Q: What does LDA give for Pt$_2$PdSbTe (space group No. 11) (remark: doubtful: it includes the strain energy of another functional's geometry)?
A: The formation energy is -0.17 eV per atom.